Relaxed structures from a DFT study of a Ge vacancy near the interface of Al2O3 on Ge(001)

They can include metastable forms and reference structures, such as a clean host or a free molecule. Learned potentials proposed many of the starting structures, and made any amorphous part.

A periodic cell (Al52Ge95H4O90, charge -4), relaxed in r2SCAN:
241
Lattice="11.3521 0 0 0 11.3521 0 0.9681 0.4424 29.8057" pbc="T T T"
O 8.579 8.741 0.11
Ge 4.445 4.244 0.353
Ge 2.344 1.963 0.548
Ge 5.027 10.44 0.546
Ge 7.444 1.37 0.734
Ge 10.661 4.72 0.805
Ge 1.102 6.454 0.802
Ge 7.524 7.405 0.845
Ge 9.944 9.698 0.919
Ge 3.187 0.053 1.9
Ge 0.384 2.814 1.891
Ge 5.885 2.862 1.894
Ge 3.124 5.647 1.941
Ge 8.858 5.722 2.087
Ge 0.252 8.365 2.106
Ge 5.893 8.696 2.072
Ge 8.795 11.382 2.228
Ge 1.785 9.913 3.345
Ge 4.549 1.434 3.43
Ge 10.304 1.51 3.438
Ge 1.757 4.205 3.436
Ge 7.312 4.285 3.359
Ge 4.473 7.15 3.38
Ge 10.167 7.125 3.623
Ge 7.374 9.946 3.59
Ge 8.772 2.876 4.814
Ge 5.944 5.742 4.798
Ge 0.368 11.376 4.795
Ge 3.162 2.844 4.883
Ge 0.313 5.64 4.871
Ge 3.087 8.505 4.877
Ge 5.948 11.414 4.908
Ge 8.79 8.562 5.006
Ge 1.738 1.427 6.293
Ge 7.394 1.474 6.299
Ge 4.558 4.314 6.264
Ge 10.205 4.264 6.272
Ge 1.695 7.085 6.307
Ge 7.34 7.113 6.319
Ge 4.52 9.962 6.276
Ge 10.28 10.011 6.289
Ge 0.285 2.853 7.693
Ge 5.965 2.899 7.695
Ge 3.125 5.681 7.715
Ge 8.81 5.706 7.697
Ge 0.298 8.545 7.704
Ge 5.944 8.571 7.713
Ge 3.142 11.377 7.729
Ge 8.838 11.414 7.704
Ge 4.559 1.483 9.136
Ge 10.246 1.458 9.148
Ge 1.706 4.263 9.146
Ge 7.394 4.3 9.111
Ge 10.218 7.133 9.13
Ge 4.504 7.162 9.105
Ge 1.714 9.961 9.123
Ge 7.404 9.991 9.118
Ge 8.816 2.892 10.538
Ge 5.951 5.747 10.467
Ge 6.005 11.434 10.546
Ge 3.095 2.825 10.598
Ge 11.668 5.732 10.556
Ge 3.103 8.557 10.559
Ge 8.835 8.59 10.552
Ge 11.674 11.383 10.554
Ge 4.53 4.368 11.891
Ge 7.339 7.156 11.888
Ge 4.504 10.06 11.91
Ge 7.435 1.502 12.002
Ge 10.258 4.27 11.954
Ge 1.635 7.219 12.025
Ge 10.323 9.952 11.989
Ge 1.736 1.352 12.083
Ge 5.944 2.997 13.327
Ge 3.145 5.794 13.346
Ge 8.807 5.763 13.267
Ge 5.893 8.608 13.27
Ge 11.614 2.788 13.442
Ge 8.977 11.448 13.377
Ge 0.505 8.812 13.592
Ge 3.07 11.176 13.601
Ge 10.192 7.253 14.586
Ge 7.367 10.065 14.579
Ge 4.614 1.447 14.687
Ge 1.732 4.307 14.7
Ge 7.412 4.385 14.736
Ge 4.302 7.457 14.784
Ge 10.235 1.486 15.07
Ge 2.67 9.524 15.779
Ge 6.438 0.481 15.933
Ge 11.473 5.695 15.879
Ge 6.131 6.181 15.945
Ge 8.595 8.546 15.979
Ge 3.106 2.789 16.102
Ge 7.869 2.494 16.375
Ge 0.851 11.56 16.618
O 7.376 7.311 16.659
H 10.63 4.766 16.787
O 0.955 6.905 16.855
O 1.829 1.883 17.162
O 3.724 9.697 17.207
H 5.999 11.517 17.345
O 6.371 3.166 17.368
O 9.113 9.455 17.364
O 3.588 3.597 17.639
O 5.744 5.887 17.703
O 8.687 2.337 18.049
O 6.478 9.25 18.209
O 11.72 10.992 18.179
Al 5.217 4.269 18.361
Al 6.54 7.426 18.484
Al 4.743 9.349 18.547
Al 1.836 3.143 18.566
Al 0.879 6.755 18.559
O 1.605 5.067 18.85
Al 7.033 2.447 18.968
O 11.409 3.032 19.007
Al 8.33 9.395 18.953
O 5.769 1.311 19.22
O 1.29 8.284 19.242
O 10.678 6.194 19.373
O 8.067 7.606 19.389
O 4.92 7.799 19.433
Al 11.704 9.731 19.419
Al 9.853 2.234 19.522
O 6.581 3.991 19.711
O 4.339 4.827 19.806
O 10.044 9.155 19.832
O 4.445 10.456 19.913
Al 11.211 4.58 20.025
O 7.725 10.695 20.032
O 2.496 3.03 20.227
Al 6.033 11.312 20.192
O 8.09 1.929 20.339
Al 2.681 4.947 20.322
Al 9.728 7.438 20.309
O 10.245 0.727 20.573
O 9.76 3.759 20.678
O 1.351 10.707 20.727
Al 5.603 4.497 21.102
O 2.933 6.597 21.067
Al 4.463 7.559 21.144
Al 3.098 10.531 21.074
Al 8.527 0.36 21.343
O 1.045 4.98 21.313
Al 11.616 0.477 21.65
Al 8.385 3.168 21.59
O 5.644 6.227 21.598
O 11.154 7.425 21.721
O 8.754 7.016 21.812
Al 2.716 2.437 21.876
Al 1.375 6.647 21.907
O 3.457 0.709 22.005
O 3.509 9.038 21.974
O 6.287 11.587 21.965
O 4.554 3.379 22.053
O 6.275 8.609 22.059
Al 7.045 7.06 22.249
O 0.971 1.929 22.327
O 7.24 4.28 22.312
O 8.786 1.722 22.566
O 8.506 10.394 22.675
Al 4.927 0.667 23.03
Al 10.019 7.167 23.041
Al 6.77 9.924 23.106
O 11.278 10.949 23.168
O 2.572 3.297 23.504
O 1.735 6.745 23.566
Al 3.854 9.143 23.731
Al 4.294 3.52 23.806
O 5.117 10.445 23.829
O 7.364 6.508 23.925
Al 9.768 10.311 23.962
Al 0.897 2.733 24.061
Al 7.11 4.648 24.077
O 10.369 5.847 24.197
O 9.989 8.522 24.165
O 4.854 1.891 24.282
Al 8.865 1.884 24.274
O 4.482 7.683 24.319
O 10.295 2.932 24.395
O 7.39 2.831 24.547
O 5.3 4.842 24.495
O 2.596 10.094 24.629
Al 1.053 10.995 24.585
Al 12.118 5.995 24.699
O 7.132 9.167 24.831
O 9.037 11.619 24.984
O 1.31 1.306 25.093
O 12.161 4.305 25.158
Al 9.961 4.444 25.357
Al 4.893 6.428 25.386
Al 7.637 7.51 25.368
O 8.178 4.781 25.633
O 11.227 10.128 25.592
Al 10.694 8.347 25.931
Al 5.206 1.526 26.03
O 6.597 0.42 26.144
O 11.979 7.086 26.079
Al 7.344 3.305 26.311
Al 6.427 10.023 26.277
O 3.743 0.66 26.432
O 9.035 7.715 26.408
Al 3.248 10.233 26.375
O 3.648 6.024 26.55
O 6.337 6.897 26.452
O 2.719 3.208 26.613
Al 8.414 11.719 26.722
O 5.711 3.024 26.765
Al 2.173 1.535 26.882
O 8.53 2.182 26.884
Al 12.223 3.891 26.945
O 4.876 9.641 26.92
O 10.413 4.081 27.028
O 2.715 8.604 26.954
Al 2.068 6.951 27.228
O 7.93 10.024 27.315
O 1.717 11.052 27.254
O 11.933 2.239 27.544
Al 3.367 4.546 27.5
Al 11.305 10.627 27.478
O 10.002 0.428 27.574
O 10.72 8.967 27.657
Al 10.133 2.309 27.797
O 1.676 5.222 27.759
Al 8.995 8.745 27.975
Al 6.447 6.832 28.278
Al 3.835 8.626 28.427
O 2.709 1.452 28.903
O 7.993 7.576 28.892
O 4.093 4.24 29.031
O 6.609 5.266 29.009
O 2.461 7.388 28.954
O 5.17 7.699 28.973
H 5.692 10.283 29.004
Al 2.183 11.147 29.052
H 11.038 4.946 29.23
O 11.81 10.835 29.341
O 9.542 2.56 29.444
O 3.313 9.96 29.429
O 7.303 0.643 29.747

A periodic cell (Al52Ge95H4O90, charge -3, net moment 1 μB), relaxed in r2SCAN:
241
Lattice="11.3521 0 0 0 11.3521 0 0.9681 0.4424 29.8057" pbc="T T T"
O 8.518 8.751 0.057
Ge 5.039 10.581 0.424
Ge 2.07 1.964 0.507
Ge 4.402 4.234 0.475
Ge 7.479 1.427 0.69
Ge 10.598 4.881 0.746
Ge 1.079 6.543 0.816
Ge 7.464 7.448 0.837
Ge 9.877 9.708 0.878
Ge 3.354 0.32 1.873
Ge 5.976 2.939 1.916
Ge 0.302 3.024 1.911
Ge 3.083 5.74 1.957
Ge 5.839 8.806 1.983
Ge 8.849 5.855 2.106
Ge 0.242 8.475 2.073
Ge 8.777 0.069 2.19
Ge 1.759 10.126 3.221
Ge 4.473 7.258 3.338
Ge 10.29 1.556 3.392
Ge 7.339 4.41 3.372
Ge 4.633 1.595 3.494
Ge 1.764 4.3 3.462
Ge 10.193 7.232 3.628
Ge 7.343 10.004 3.55
Ge 0.367 0.135 4.779
Ge 8.803 2.975 4.784
Ge 5.938 5.855 4.784
Ge 3.086 8.681 4.764
Ge 5.977 0.129 4.914
Ge 3.164 2.943 4.911
Ge 0.321 5.745 4.876
Ge 8.781 8.651 4.985
Ge 1.709 7.243 6.244
Ge 1.734 1.513 6.293
Ge 7.419 1.564 6.276
Ge 4.563 4.431 6.261
Ge 10.22 4.355 6.262
Ge 7.348 7.2 6.31
Ge 4.517 10.048 6.255
Ge 10.263 10.113 6.266
Ge 8.832 0.155 7.701
Ge 0.286 2.947 7.681
Ge 5.978 2.989 7.671
Ge 3.131 5.826 7.679
Ge 8.814 5.786 7.682
Ge 0.294 8.65 7.672
Ge 5.944 8.652 7.693
Ge 3.139 11.452 7.707
Ge 4.56 1.552 9.105
Ge 10.24 1.554 9.133
Ge 1.711 4.38 9.102
Ge 7.405 4.378 9.102
Ge 4.53 7.247 9.107
Ge 10.228 7.224 9.102
Ge 1.711 10.047 9.111
Ge 7.389 10.071 9.111
Ge 3.097 2.923 10.536
Ge 8.804 2.964 10.537
Ge 5.98 5.821 10.469
Ge 11.674 5.824 10.53
Ge 3.112 8.636 10.536
Ge 8.83 8.66 10.525
Ge 5.967 11.49 10.544
Ge 11.666 11.484 10.519
Ge 4.548 4.41 11.852
Ge 10.259 4.362 11.929
Ge 7.366 7.233 11.913
Ge 10.324 10.029 11.944
Ge 4.462 10.124 11.949
Ge 1.753 1.437 12.032
Ge 7.411 1.549 11.986
Ge 1.669 7.28 12
Ge 5.915 3.017 13.32
Ge 8.83 5.81 13.304
Ge 3.227 5.875 13.296
Ge 5.862 8.64 13.278
Ge 8.954 11.494 13.345
Ge 11.592 2.854 13.38
Ge 0.566 8.941 13.516
Ge 2.872 11.165 13.597
Ge 4.544 1.429 14.634
Ge 1.8 4.34 14.582
Ge 10.253 7.373 14.556
Ge 7.359 10.096 14.564
Ge 7.394 4.4 14.743
Ge 4.275 7.531 14.85
Ge 10.163 1.572 15.029
Ge 11.633 5.793 15.761
Ge 6.402 0.514 15.899
Ge 6.128 6.198 15.887
Ge 8.597 8.571 15.974
Ge 3.121 2.849 16.074
Ge 7.892 2.498 16.334
Ge 0.793 0.361 16.563
O 7.426 7.282 16.647
H 10.841 4.99 16.827
O 1.324 6.85 16.85
Ge 1.944 8.872 16.799
O 1.787 2.009 17.12
H 5.947 11.477 17.296
O 6.368 3.15 17.393
O 9.124 9.437 17.395
O 3.52 9.128 17.54
O 3.59 3.636 17.638
O 5.763 5.873 17.678
O 8.693 2.323 18.04
O 6.475 9.179 18.21
O 11.62 11.192 18.177
Al 5.234 4.267 18.348
Al 0.873 6.704 18.534
Al 6.601 7.344 18.456
Al 1.845 3.154 18.551
Al 4.776 9.19 18.675
O 1.134 8.446 18.788
O 1.606 5.068 18.878
Al 8.29 9.368 18.949
Al 7.037 2.428 18.956
O 11.417 3.032 19.022
O 5.75 1.325 19.283
Al 11.579 9.879 19.342
O 10.72 6.206 19.395
O 8.105 7.568 19.391
Al 9.863 2.201 19.488
O 5.063 7.686 19.562
O 6.628 3.975 19.746
O 4.363 4.8 19.829
O 10.029 9.164 19.876
O 4.465 10.396 19.949
O 7.697 10.655 20.049
Al 11.218 4.549 20.051
O 2.504 3.012 20.223
Al 6.02 11.306 20.214
O 8.111 1.875 20.324
Al 2.699 4.919 20.324
Al 9.721 7.437 20.318
O 10.259 0.673 20.57
O 9.76 3.738 20.681
O 1.347 10.648 20.701
O 2.897 6.612 21.026
Al 5.612 4.436 21.117
Al 3.097 10.475 21.084
Al 4.502 7.491 21.221
Al 8.548 0.316 21.332
O 1.059 4.926 21.345
Al 8.378 3.128 21.563
Al 11.623 0.428 21.651
O 5.615 6.131 21.723
O 11.188 7.389 21.736
O 8.767 6.976 21.827
Al 2.727 2.396 21.863
O 3.439 0.65 22.023
Al 1.387 6.574 21.954
O 3.508 8.983 22.003
O 6.264 11.517 22.004
O 4.567 3.304 22.064
O 6.254 8.522 22.117
O 0.973 1.882 22.325
O 7.259 4.224 22.344
Al 7.053 6.98 22.28
O 8.784 1.684 22.56
O 8.507 10.346 22.678
Al 10.038 7.11 23.049
Al 4.903 0.599 23.06
Al 6.765 9.883 23.101
O 11.273 10.89 23.165
O 2.578 3.243 23.502
O 1.763 6.668 23.606
Al 4.299 3.46 23.81
Al 3.858 9.064 23.755
O 5.106 10.378 23.872
Al 0.9 2.683 24.046
O 7.387 6.442 23.954
Al 9.757 10.254 23.973
Al 7.112 4.585 24.097
O 10.388 5.788 24.223
O 10 8.457 24.178
O 4.831 1.828 24.312
Al 8.855 1.836 24.267
O 10.291 2.886 24.422
O 4.441 7.603 24.396
O 5.305 4.77 24.529
O 7.369 2.761 24.58
O 2.584 10.014 24.635
Al 1.047 10.916 24.569
Al 12.132 5.918 24.728
O 7.144 9.124 24.835
O 9.024 11.575 24.996
O 1.317 1.235 25.066
O 0.863 4.231 25.179
Al 9.94 4.394 25.382
Al 4.905 6.341 25.439
Al 7.645 7.471 25.371
O 11.212 10.067 25.587
O 8.163 4.712 25.668
Al 10.713 8.259 25.942
Al 5.177 1.468 26.053
O 12.013 6.982 26.135
O 6.58 11.729 26.18
Al 7.306 3.243 26.334
Al 6.425 9.972 26.273
O 9.046 7.64 26.412
Al 3.244 10.143 26.363
O 3.725 0.576 26.452
O 6.347 6.876 26.465
O 2.76 3.099 26.656
O 3.766 5.878 26.71
Al 8.394 11.679 26.74
Al 2.131 1.44 26.79
O 5.659 2.976 26.815
O 8.506 2.147 26.929
O 4.878 9.59 26.935
Al 0.906 3.834 26.957
O 10.446 4.051 27.041
O 2.752 8.503 26.952
O 1.695 10.966 27.223
Al 2.138 6.835 27.269
O 7.921 9.959 27.322
Al 11.269 10.569 27.449
O 11.932 2.167 27.496
Al 3.456 4.355 27.614
O 9.987 11.741 27.574
O 10.719 8.901 27.655
Al 10.137 2.274 27.777
O 1.765 5.093 27.848
Al 8.987 8.666 27.967
Al 6.407 6.813 28.276
Al 3.879 8.602 28.425
O 6.252 5.177 28.858
O 8.005 7.45 28.895
H 5.569 10.524 28.879
O 2.618 1.362 28.953
O 2.549 7.321 28.966
O 5.251 7.781 29.043
Al 2.138 11.04 29.002
H 10.99 5.066 29.172
O 3.956 3.786 29.332
O 11.773 10.792 29.3
O 9.615 2.6 29.434
O 3.307 9.919 29.426
O 7.341 0.747 29.636

A periodic cell (Al52Ge95H4O90, charge -3, net moment 1 μB), relaxed in r2SCAN:
241
Lattice="11.3521 0 0 0 11.3521 0 0.9681 0.4424 29.8057" pbc="T T T"
O 8.507 8.753 0.059
Ge 5.023 10.585 0.42
Ge 2.058 1.967 0.509
Ge 4.389 4.236 0.476
Ge 7.469 1.429 0.685
Ge 10.583 4.885 0.739
Ge 1.065 6.546 0.811
Ge 7.451 7.452 0.834
Ge 9.866 9.71 0.875
Ge 3.342 0.325 1.873
Ge 5.965 2.942 1.911
Ge 0.288 3.03 1.908
Ge 3.068 5.743 1.955
Ge 5.823 8.81 1.979
Ge 8.835 5.859 2.103
Ge 0.23 8.477 2.07
Ge 8.765 0.071 2.186
Ge 1.746 10.13 3.217
Ge 4.456 7.263 3.335
Ge 10.275 1.561 3.388
Ge 7.324 4.414 3.369
Ge 4.621 1.601 3.491
Ge 1.748 4.305 3.462
Ge 7.327 10.009 3.546
Ge 10.178 7.237 3.623
Ge 0.353 0.141 4.774
Ge 8.788 2.98 4.782
Ge 5.923 5.861 4.779
Ge 3.069 8.686 4.765
Ge 5.963 0.135 4.911
Ge 3.15 2.948 4.907
Ge 0.304 5.751 4.874
Ge 8.765 8.656 4.98
Ge 1.689 7.249 6.245
Ge 1.717 1.519 6.289
Ge 7.403 1.571 6.273
Ge 4.546 4.437 6.257
Ge 10.203 4.361 6.26
Ge 7.331 7.207 6.305
Ge 4.5 10.056 6.251
Ge 10.247 10.118 6.259
Ge 8.819 0.162 7.695
Ge 0.27 2.955 7.676
Ge 5.961 2.996 7.668
Ge 3.113 5.832 7.675
Ge 8.794 5.791 7.678
Ge 0.273 8.658 7.673
Ge 5.926 8.66 7.685
Ge 3.12 11.457 7.705
Ge 4.54 1.561 9.1
Ge 10.225 1.563 9.128
Ge 1.694 4.388 9.098
Ge 7.388 4.384 9.101
Ge 10.203 7.228 9.101
Ge 4.511 7.254 9.099
Ge 1.691 10.056 9.111
Ge 7.372 10.079 9.098
Ge 3.076 2.93 10.534
Ge 8.79 2.972 10.535
Ge 5.957 5.829 10.464
Ge 11.651 5.826 10.527
Ge 3.092 8.638 10.53
Ge 8.802 8.668 10.52
Ge 5.956 11.501 10.53
Ge 11.65 11.499 10.519
Ge 4.532 4.416 11.848
Ge 10.244 4.364 11.936
Ge 7.341 7.234 11.913
Ge 10.29 10.047 11.928
Ge 4.437 10.145 11.922
Ge 1.727 1.463 12.039
Ge 7.39 1.561 11.979
Ge 1.635 7.296 11.996
Ge 5.902 3.028 13.32
Ge 3.153 5.833 13.281
Ge 8.823 5.825 13.302
Ge 5.849 8.68 13.259
Ge 8.931 11.506 13.339
Ge 11.565 2.865 13.416
Ge 0.525 8.963 13.502
Ge 2.865 11.184 13.572
Ge 4.534 1.434 14.623
Ge 10.241 7.383 14.56
Ge 7.345 10.103 14.564
Ge 1.761 4.347 14.653
Ge 7.424 4.375 14.735
Ge 4.342 7.409 14.772
Ge 10.186 1.507 15.052
Ge 11.629 5.864 15.826
Ge 6.381 0.511 15.899
Ge 6.174 6.149 15.922
Ge 8.585 8.582 15.968
Ge 3.114 2.82 16.092
Ge 2.437 8.778 16.162
Ge 7.9 2.467 16.346
O 7.413 7.296 16.643
Ge 0.909 11.56 16.595
H 10.825 5.052 16.868
O 1.255 7.005 16.877
O 1.818 1.957 17.151
H 5.914 11.474 17.29
O 6.389 3.143 17.382
O 9.096 9.468 17.372
O 3.534 9.205 17.467
O 3.614 3.618 17.631
O 5.775 5.866 17.691
O 8.699 2.301 18.046
O 6.459 9.188 18.219
O 11.775 10.963 18.165
Al 5.244 4.25 18.355
Al 6.588 7.365 18.48
Al 1.848 3.148 18.56
Al 0.933 6.734 18.587
Al 4.749 9.196 18.658
O 1.643 5.063 18.854
Al 7.042 2.409 18.959
O 11.417 3.031 19.013
Al 8.33 9.365 18.958
O 5.765 1.29 19.252
O 1.273 8.257 19.302
O 10.708 6.177 19.358
O 8.107 7.571 19.386
Al 11.706 9.725 19.421
Al 9.864 2.208 19.503
O 5.029 7.686 19.545
O 6.623 3.955 19.736
O 4.367 4.78 19.822
O 10.048 9.142 19.843
O 4.451 10.391 19.942
Al 11.207 4.557 20.034
O 7.711 10.646 20.051
O 2.502 3.006 20.232
Al 6.024 11.277 20.201
O 8.102 1.872 20.335
Al 2.705 4.913 20.334
Al 9.749 7.417 20.31
O 10.258 0.69 20.564
O 9.759 3.729 20.68
O 1.355 10.667 20.748
Al 5.615 4.427 21.112
O 2.959 6.546 21.11
Al 3.095 10.465 21.092
Al 4.511 7.483 21.225
O 1.048 4.952 21.316
Al 8.551 11.665 21.33
Al 8.384 3.119 21.573
Al 11.615 0.436 21.651
O 5.644 6.125 21.694
O 11.154 7.38 21.732
O 8.76 6.965 21.818
Al 2.724 2.384 21.868
Al 1.383 6.615 21.915
O 3.442 0.648 22.028
O 3.512 8.976 22.006
O 6.255 11.501 21.995
O 4.576 3.295 22.063
O 6.245 8.514 22.114
O 0.966 1.888 22.332
O 7.262 4.212 22.346
Al 7.06 6.977 22.273
O 8.79 1.674 22.566
O 8.499 10.341 22.677
Al 10.024 7.103 23.049
Al 4.903 0.594 23.058
Al 6.756 9.877 23.095
O 11.255 10.898 23.167
O 2.58 3.242 23.501
O 1.705 6.719 23.586
Al 4.302 3.455 23.804
Al 3.849 9.058 23.755
O 5.103 10.374 23.877
Al 0.899 2.687 24.045
O 7.382 6.439 23.952
Al 9.746 10.25 23.972
Al 7.109 4.582 24.095
O 10.368 5.784 24.231
O 9.986 8.453 24.181
O 4.831 1.823 24.312
Al 8.855 1.831 24.272
O 10.286 2.885 24.431
O 4.431 7.598 24.402
O 5.302 4.767 24.529
O 7.367 2.756 24.583
O 2.577 10.015 24.634
Al 1.038 10.914 24.561
Al 12.119 5.925 24.713
O 7.138 9.12 24.834
O 9.016 11.57 25.001
O 1.312 1.233 25.063
O 0.865 4.238 25.172
Al 9.927 4.396 25.384
Al 4.901 6.336 25.438
Al 7.64 7.468 25.369
O 11.21 10.063 25.588
O 8.151 4.71 25.673
Al 10.708 8.255 25.939
Al 5.169 1.466 26.053
O 12.005 6.976 26.136
O 6.572 11.728 26.185
Al 7.298 3.239 26.334
Al 6.415 9.97 26.267
O 9.039 7.635 26.415
Al 3.236 10.142 26.359
O 3.717 0.575 26.454
O 6.341 6.875 26.466
O 2.753 3.096 26.654
O 3.762 5.876 26.712
Al 8.385 11.676 26.743
Al 2.121 1.438 26.78
O 5.65 2.974 26.818
O 8.496 2.145 26.936
Al 0.901 3.835 26.949
O 4.87 9.59 26.939
O 10.441 4.052 27.04
O 2.744 8.502 26.952
O 1.688 10.966 27.225
Al 2.13 6.832 27.265
O 7.911 9.956 27.323
Al 11.261 10.566 27.443
O 11.926 2.168 27.492
Al 3.45 4.351 27.611
O 9.98 11.739 27.576
O 10.71 8.899 27.656
Al 10.131 2.274 27.774
O 1.76 5.089 27.85
Al 8.978 8.664 27.961
Al 6.397 6.814 28.275
Al 3.871 8.603 28.423
O 6.241 5.179 28.862
O 7.995 7.45 28.896
H 5.554 10.53 28.874
O 2.608 1.362 28.962
O 2.539 7.32 28.964
O 5.241 7.782 29.046
Al 2.129 11.04 29
H 10.976 5.069 29.166
O 3.947 3.785 29.335
O 11.764 10.791 29.3
O 9.61 2.6 29.435
O 3.297 9.917 29.43
O 7.328 0.749 29.637
